compound, symmetry, functional, site-resolved magnetic moment (Tc) [μB]
Cs₃TcF₇, "P4/mbm, #127", r²SCAN, 1.72